Simulation summary

Task: estimate the LDA on r²SCAN+rVV10 geometries result for a substrate-free Hf0.5Zr0.5O2 film with a thickness of 6 cation layers, cut parallel to the (111) plane of the polar Pca21 crystal (polar axis c, Hf and Zr in alternate planes, with 1 × (OH⁻ added on the positive face and H⁺ added on the negative face), doped with 2 Y for Hf and 1 O vacancy per 45 Å² cell, dopants in the outermost cation layer at the polarization's negative face) (remark: the same calculation in r2SCAN+rVV10 missed its lab check; includes a lasting rearrangement of the host; the doped film is only metastable with the dopants in the middle).
Answer: Y seg. energy vs. mid-slab position (favourable when negative) -0.736 eV per Y

Q: What does r²SCAN+rVV10 give for a free-standing (001) film of 6 cation layers cut from monoclinic (P21/c) ZrO2 (2×1 cell, bare, doped with 2 Y for Zr and 1 O vacancy per 54 Å² cell, dopants in the outermost cation layer) (remark: this method missed its lab check; the doped film is only metastable with the dopants in the middle)?
A: The Y seg. energy vs. mid-slab position (favourable when negative) is -0.553 eV per Y.